Computed values

When Cs₇InSe₁₆Zn₁₂ in P1 is calculated with r2SCAN+rVV10, the calculated density is 5.14 g/cm³, the E_hull (compound itself excluded from the hull) is 22 meV per atom and the cohesive energy E_c is 3.02 eV/atom.
We ran r2SCAN+rVV10 on AlPdTe₂ (0001) in R-3m and found that its work function is 4.79 eV.
As measured, Cu2HgSnTe4 (I-42m) has a density of 6.7539 g/cm³ (tetragonal, calculated from lattice parameters, X-ray diffraction). We ran DFT (r2SCAN) on Cu2HgSnTe4 in I-42m and found that its calculated density is 6.56 g/cm³, its E_hull (compound itself excluded from the hull) is 0 meV per atom, its cohesive energy E_c is 2.76 eV/atom and its density of states at the Fermi energy is 0.03 per eV per atom.
When dilute-limit O incorporation in C₄Ta₄W in I4/m is calculated with DFT (r2SCAN), the enthalpy of solution of O substituting for C is -1.84 eV, the heat of solution of oxygen on the carbon sublattice at the solubility limit is 2.08 eV and the ΔV per O-for-C substitution is 0.0 Å³.
We ran DFT (r2SCAN) on AlBe₂LiS₆Zn₂ in Pna2₁ and found that its incompressibility is 74 GPa.
When MgNi₄Zr in F-43m is calculated with DFT (r2SCAN), the magnetization M is 0.00 μ_B/atom.
We ran DFT (r2SCAN) on Be₂Sc in Fd-3m and found that its shear modulus is 76 GPa and its E is 180 GPa.
When Fe2GaB2 in Pmmn is calculated with DFT (r2SCAN), the E_f is -0.10 eV/atom.
We ran DFT (r2SCAN) on KCr3Ir2S8 in C2/m and found that its shear modulus is 35 GPa and its E is 89 GPa.
We ran DFT (PBEsol) on Ba₂HfO₄ in I4/mmm and found that its incompressibility is 121 GPa.
When Ge₃Hf₄Ta in I4/mcm is calculated with DFT (PBEsol), the E_f is -0.68 eV/atom.
We ran r2SCAN+rVV10 on ordered SiTeSe₀.₅S₀.₅ in C2 and found that its incompressibility is 22 GPa.
When Ta8N13 in C2/m is calculated with r2SCAN, harmonic, the frequency of the lowest-lying optic mode at the Brillouin-zone centre (r²SCAN, imaginary taken as negative) is -77 cm⁻¹, the highest q = 0 phonon frequency from the analytic part of the r2SCAN dynamical matrix is 876 cm⁻¹, the lowest cell-doubling phonon frequency (r2SCAN, negative if imaginary) is -88 cm⁻¹, the phonon ω_min (r2SCAN, negative if imaginary, else 0) is -88 cm⁻¹ and the highest r2SCAN phonon frequency is 919 cm⁻¹.
We ran DFT (r2SCAN) on Li₃NaO₅W in P-1 and found that its E_f is -2.32 eV/atom.
When Hf₆N₁₀ScTi in P-1 is calculated with DFT (r2SCAN), the shear modulus is 140 GPa and the E is 339 GPa.
We ran DD-r2SCANH with spin-orbit coupling on t-zirconium(IV) oxide and found that its DD-r2SCANH minimum direct gap minus fundamental gap is 0.08 eV.
We ran DFT (r2SCAN) on BPt₂ in Pa-3 and found that its calculated density is 17.46 g/cm³, its E_hull (compound itself excluded from the hull) is 60 meV per atom, its cohesive energy E_c is 6.08 eV/atom and its density of states at the Fermi energy is 0.28 per eV per atom.
When an interstitial H atom (Hᵢ) in B₃Be₂Cu₃Te₈ in P222₁ is calculated with r2SCAN+rVV10, against HSE06's band edges, the deepest defect level measured from the nearest band edge is 0.27 eV, the donor level below the CBM is 1.60 eV, the acceptor level above the VBM is 0.27 eV and the E_f(H_i⁺, E_F = E_VBM) is 1.69 eV.
We ran DFT (r2SCAN) on ordered Cd₀.₂₅Zn₀.₇₅BeSe₂ in P-42m and found that its shear modulus is 36 GPa and its E is 92 GPa.
When Sc₂Sn₃Y₃ (0001) in P6₃/mcm is calculated with DFT (r2SCAN) (remark: on (0001), C next to Sc, H to Sc and Y), the CH₄ dissociated-state energy with the fragments next to each other (r2SCAN meta-GGA) is -0.58 eV.
When O₄₈PtTi₁₆Zn₁₅ in P1 is calculated with r2SCANh, the E_f is -2.64 eV/atom.
When CsRh10Al8Te2 in I4/mmm is calculated with DFT (r2SCAN), the shear modulus is 60 GPa and the E is 147 GPa.
When Ca16PdSn15O48 in R3 is calculated with B3LYP, the volume per atom is 13.6 Å³ per atom.
We ran DFT (r2SCAN) on GaNi₃Sb (0001) in P-6m2 (non-spin-polarized) and found that its work function is 4.78 eV.
When AgMn₂Pt in P4/mmm is calculated with DFT (r2SCAN), the calculated density is 11.05 g/cm³, the E_hull (compound itself excluded from the hull) is 39 meV per atom, the cohesive energy E_c is 4.14 eV/atom and the density of states at the Fermi energy is 0.16 per eV per atom.
We ran DFT (r2SCAN) on TaW₄ in I4/mmm and found that its calculated band gap is 0.00 eV.
We ran DFT (r2SCAN) on N₂O₂Ti₃ in R-3m and found that its calculated density is 4.53 g/cm³, its E_hull (compound itself excluded from the hull) is 86 meV per atom, its cohesive energy E_c is 6.64 eV/atom and its density of states at the Fermi energy is 0.32 per eV per atom.
When Dy2O3 (Ia-3) is measured, the formation enthalpy is -445.5 kcal/mol, or -3.864 eV/atom (solution calorimetry). When A-type dysprosium sesquioxide is calculated with DFT (r2SCAN), the E_f is -3.87 eV/atom.
We ran DFT (r2SCAN) on Ni2BeSi in Fm-3m and found that its magnetization M is 0.00 μ_B/atom.
When potassium germanium tribromide in Pnma is calculated with hybrid DFT (HSE06), the calculated smallest direct band-gap energy E_g,dir is 1.68 eV, the calculated E_gap with SO coupling is 1.60 eV, the calculated density is 3.65 g/cm³ and the E_hull (compound itself excluded from the hull) is 28 meV per atom.
We ran DFT (r2SCAN) on trizirconium tetranitride in Pnma and found that its electronic part of the relative permittivity at the r²SCAN level is 9.64.
We ran DFT (r2SCAN) on La₈O₃₂PTa₇ (111) in P1 and found that its γ_surf is 0.91 J/m².